DFT results

At the HSE06 level, a Fe interstitial in diamond cubic elemental silicon (space group Fd-3m, no. 227) (charge 0, spin 1, about Td symmetry, nucleus: Si with 4 Si at 2.34 to 2.38 Å and 1 Fe at 2.40 Å, 2.4 Å from the atom with the most spin, mean of 4 alike) (remark: the isotropic part lacks core polarization) shows a ²⁹Si principal hyperfine coupling constant (smallest in magnitude) of 0.23 MHz, a ²⁹Si hyperfine parameter A$_2$ (principal values ordered by magnitude) of 0.23 MHz and a ²⁹Si HF tensor principal value A$_{ii}$ (largest in magnitude) of 6.57 MHz.